{"compound": "trigonal MgZnO2", "space_group": "P3m1", "system": "+0.5% equibiaxial strain in (0001)", "method": "PBE", "energy difference ΔE with respect to the unstrained lattice [meV/atom]": 0.335, "mean in-plane stress (negative in compression) [GPa]": 0.971}
{"compound": "monoclinic Pt3NiGe2Si2", "space_group": "Pm", "system": "-3% equibiaxial strain in (001)", "method": "SevenNet-l3i5 (machine-learned potential)", "energy difference ΔE with respect to the unstrained lattice [meV/atom]": 12.44, "mean in-plane stress (negative in compression) [GPa]": -4.407}
{"compound": "wurtzite AlAs", "system": "under biaxial strain of +3% in the (0001) plane, other dimensions fixed", "method": "SevenNet-0 (machine-learned potential)", "energy difference ΔE with respect to the unstrained lattice [meV/atom]": 19.71, "mean in-plane stress (negative in compression) [GPa]": 4.110}
{"compound": "trigonal InGaP2", "space_group": "P3m1", "system": "under uniaxial strain of +2% in the [11-20] direction", "method": "PBEsol", "energy difference ΔE with respect to the unstrained lattice [meV/atom]": 2.832, "uniaxial stress (tension positive) [GPa]": 1.992}
{"compound": "β-Y2Si2O7", "space_group": "C2/m", "system": "-0.75% biaxial strain in the (100) plane", "method": "PBEsol", "energy difference ΔE with respect to the unstrained lattice [meV/atom]": 0.988, "mean in-plane stress (negative in compression) [GPa]": -1.398}
{"compound": "orthorhombic RuSbAs", "space_group": "Pmn2_1", "system": "-2% equibiaxial strain in (010)", "method": "PBE", "energy difference ΔE with respect to the unstrained lattice [meV/atom]": 15.15, "mean in-plane stress (negative in compression) [GPa]": -6.346}
{"compound": "hexagonal TaNb4P5", "space_group": "P-6m2", "system": "-2% equibiaxial strain in (0001)", "method": "PBE", "energy difference ΔE with respect to the unstrained lattice [meV/atom]": 12.48, "mean in-plane stress (negative in compression) [GPa]": -6.132}
{"compound": "CaZrO3", "space_group": "Cm", "system": "-1.6% biaxial strain in the (010) plane", "method": "PBE", "energy difference ΔE with respect to the unstrained lattice [meV/atom]": 3.456, "mean in-plane stress (negative in compression) [GPa]": -2.439}
{"compound": "trigonal CdHgSSe", "space_group": "P3m1", "system": "uniaxial ε_[11-20] = +1.5%, ε⊥ = 0", "method": "PET-OMat-S (machine-learned potential)", "energy difference ΔE with respect to the unstrained lattice [meV/atom]": 1.344, "uniaxial stress (tension positive) [GPa]": 1.005}
{"compound": "CuAuSn", "space_group": "I4/mmm", "system": "-4.5% biaxial strain in the (110) plane", "method": "PET-MAD-S 1.6 (machine-learned potential)", "energy difference ΔE with respect to the unstrained lattice [meV/atom]": 30.78, "mean in-plane stress (negative in compression) [GPa]": -5.699}
{"compound": "bismuthinite (Bi2S3)", "space_group": "Pnma", "system": "-2.4% biaxial strain in the (001) plane", "method": "r2SCAN+D3(BJ)", "energy difference ΔE with respect to the unstrained lattice [meV/atom]": 7.569, "mean in-plane stress (negative in compression) [GPa]": -2.054}
{"compound": "trigonal Ga2Al3BAs6", "space_group": "P3m1", "system": "under +0.75% shear between [11-20] and [1-100]", "method": "PBE", "energy difference ΔE with respect to the unstrained lattice [meV/atom]": 0.090, "stress in shear [GPa]": 0.223}
{"compound": "trigonal W2SSe3", "space_group": "P3m1", "system": "under uniaxial strain of +1% in the [1-100] direction", "method": "GFN1-xTB (tight binding)", "energy difference ΔE with respect to the unstrained lattice [meV/atom]": 1.073, "uniaxial stress (tension positive) [GPa]": 1.811}
{"compound": "Ga3PO7", "space_group": "R3m", "system": "+2% biaxial strain in the (0001) plane", "method": "PET-OMAD-S (machine-learned potential)", "energy difference ΔE with respect to the unstrained lattice [meV/atom]": 6.280, "mean in-plane stress (negative in compression) [GPa]": 4.436}
{"compound": "monoclinic Hg4GeS6", "space_group": "Cc", "system": "+1.5% equibiaxial strain in (001)", "method": "rSCAN", "energy difference ΔE with respect to the unstrained lattice [meV/atom]": 2.261, "mean in-plane stress (negative in compression) [GPa]": 1.008}
{"compound": "Cu2InAlO4", "space_group": "C2/m", "system": "-0.5% uniaxial strain along [100]", "method": "PBEsol", "energy difference ΔE with respect to the unstrained lattice [meV/atom]": 0.426}
{"compound": "bcc Ta", "system": "under uniaxial strain of +2.4% in the [110] direction", "method": "SevenNet-l3i5 (machine-learned potential)", "energy difference ΔE with respect to the unstrained lattice [meV/atom]": 1.539, "uniaxial stress (tension positive) [GPa]": 1.062}
{"compound": "Ge5Si9", "space_group": "Imm2", "system": "+1.12% shear strain between [100] and [001]", "method": "PET-OMat-S (machine-learned potential)", "energy difference ΔE with respect to the unstrained lattice [meV/atom]": 0.598, "stress in shear [GPa]": 0.761}
{"compound": "orthorhombic Ba3Ti2SnO9", "space_group": "Cmmm", "system": "under uniaxial strain of -1.2% in the [100] direction", "method": "SevenNet-0 (machine-learned potential)", "energy difference ΔE with respect to the unstrained lattice [meV/atom]": 1.501, "uniaxial stress (tension positive) [GPa]": -2.941}
{"compound": "cubic C", "space_group": "Fd-3m", "system": "-1.5% equibiaxial strain in (111)", "method": "PBEsol", "energy difference ΔE with respect to the unstrained lattice [meV/atom]": 11.05, "mean in-plane stress (negative in compression) [GPa]": -20.49}
{"compound": "Sb2S3", "system": "sheet, -2% biaxial strain in its plane", "method": "PBE", "energy difference ΔE with respect to the unstrained lattice [meV/atom]": 4.451, "avg. in-plane σ2D (tension > 0) [N/m]": -1.085}
{"compound": "monoclinic Hf3Ti2N5", "space_group": "C2/m", "system": "+0.75% equibiaxial strain in (100)", "method": "PET-OMAD-S (machine-learned potential)", "energy difference ΔE with respect to the unstrained lattice [meV/atom]": 1.785, "mean in-plane stress (negative in compression) [GPa]": 3.550}
{"compound": "tetragonal Cs2Pb2Cl3Br3", "space_group": "P-4m2", "system": "+1% equibiaxial strain in (001)", "method": "PET-MAD-S 1.6 (machine-learned potential)", "energy difference ΔE with respect to the unstrained lattice [meV/atom]": 1.446, "mean in-plane stress (negative in compression) [GPa]": 0.529}
{"compound": "monoclinic HfTi2O6", "space_group": "C2", "system": "under +3% shear between [010] and [100]", "method": "PBEsol", "energy difference ΔE with respect to the unstrained lattice [meV/atom]": 1.017, "stress in shear [GPa]": 0.518}